Simulation summary

With r2SCAN, we obtain for an O vacancy with added 2 H near the interface of amorphous Al2O3 on amorphous InGaZnO4 (1.2 Å into the amorphous Al2O3 from interface 1) (remark: one site in one model; includes a wider rearrangement of the stack; a lower structure may be missing; the passivant doesn't stay bonded at the defect; an unsure charge correction; not checked against measurements) a binding energy (positive if bound) relative to 2 separate atoms of interstitial H 5.2 Å into the amorphous Al2O3 (Fermi level at the VBM of amorphous InGaZnO4) of -0.51 eV, a binding energy (positive if bound) relative to 2 separate atoms of interstitial H 5.2 Å into the amorphous Al2O3 (Fermi level at mid-gap of amorphous InGaZnO4) of -0.51 eV and a binding energy (positive if bound) relative to 2 separate atoms of interstitial H 5.2 Å into the amorphous Al2O3 (Fermi level at the CBM of amorphous InGaZnO4) of -0.51 eV.